* RbCeAuSe3 [Cmcm, #63]: r²SCAN+rVV10 calculated band gap 0.7 eV
* Ho3Al11 [Immm, #71]: DFT-PBE cell volume per atom 19 Å³ per atom
* KCaP [P-6m2, #187]: HSEsol cell volume per atom 34 Å³ per atom
* TiPt [Pnma, #62]: DFT-r2SCAN crystallographic density D_x 12.50 g/cm^3, decomposition energy (negative if stable) -57 meV atom⁻¹, N(E_F) 0.56 per eV per atom